Simulation summary

hexagonal Au3Cu3Sn2 (space group P-6m2, #187) was studied in PBEsol, where its mean density of states in a window of roughly ±0.2 eV centred on E_F equals 0.275 states/eV per atom.
Within LDA, TaWNi3Cu (space group R3m) is found to have a mean density of states in a window of roughly ±0.2 eV centred on E_F of 1.212 states/eV per atom.
tetragonal AsBaPPd2 (space group P4/mmm, #123) (biaxially strained by +3% in the (001) plane, cell otherwise fixed) was studied in LDA (remark: doubtful), where its mean density of states in a window of roughly ±0.2 eV centred on E_F equals 0.335 states/eV per atom.
Within PBE, tetragonal CdHfV (space group I4mm, #107) is found to have a mean density of states in a window of roughly ±0.2 eV centred on E_F of 0.959 states/eV per atom and an average Fermi velocity of 2.657 10⁵ m/s.
monoclinic C2CaIn2 (space group P2/m, #10) was studied in PBEsol, where its mean density of states in a window of roughly ±0.2 eV centred on E_F equals 0.270 states/eV per atom.
Within LDA, tetragonal AsOSbZn (space group P4/nmm, #129) (under an applied pressure of 12 GPa) is found to have a mean density of states in a window of roughly ±0.2 eV centred on E_F of 0.059 states/eV per atom.
Within PBEsol, tetragonal Se5TiW (space group I4mm, #107) (with the lattice vectors of HfWSe5) is found to have a mean density of states in a window of roughly ±0.2 eV centred on E_F of 0.667 states/eV per atom.
Within PBE, trigonal Rh3Ru7 (space group P3m1, #156) is found to have a mean density of states in a window of roughly ±0.2 eV centred on E_F of 0.970 states/eV per atom.
tetragonal CuSi2 (space group I4/mcm, #140) was studied in r2SCAN, where its mean density of states in a window of roughly ±0.2 eV centred on E_F equals 0.390 states/eV per atom.
Within WC, LaIr3Si2 (space group P6/mmm) is found to have a mean density of states in a window of roughly ±0.2 eV centred on E_F of 0.250 states/eV per atom.
Ru2FeTa (space group Fm-3m) was studied in revPBE, where its mean density of states in a window of roughly ±0.2 eV centred on E_F equals 0.517 states/eV per atom, its average Fermi velocity equals 3.661 10⁵ m/s, its spin polarisation near the Fermi level equals -24.61 % and its largest local magnetic moment (spin contribution) equals 3.233 Bohr magnetons.
MgCuO2 (space group P3m1) was studied in r2SCAN, where its mean density of states in a window of roughly ±0.2 eV centred on E_F equals 0.432 states/eV per atom, its spin polarisation near the Fermi level equals -84.65 % and its largest local magnetic moment (spin contribution) equals 0.624 Bohr magnetons.
orthorhombic ScSn2V (space group Pmn2_1, #31) (alternating spin-up and spin-down (001) planes) was studied in r2SCAN, where its mean density of states in a window of roughly ±0.2 eV centred on E_F equals 0.634 states/eV per atom and its largest local magnetic moment (spin contribution) equals 2.252 Bohr magnetons.
Within PBE, Sn6Ge3Si (space group R3m) (+1.6% biaxial strain in the (0001) plane, other dimensions held) is found to have a mean density of states in a window of roughly ±0.2 eV centred on E_F of 0.155 states/eV per atom, an E(ε) − E(0) of 4.665 meV atom⁻¹ and an average of the two in-plane principal stresses (tension taken as positive) of 1.543 GPa.
Within PBE+D3(BJ), SnCuO2 (space group P4mm) is found to have a mean density of states in a window of roughly ±0.2 eV centred on E_F of 0.443 states/eV per atom and an average Fermi velocity of 3.219 10⁵ m/s.
hexagonal rhenium ditelluride (space group P6_3/mmc, #194) was studied in rVV10, where its mean density of states in a window of roughly ±0.2 eV centred on E_F equals 0.862 states/eV per atom.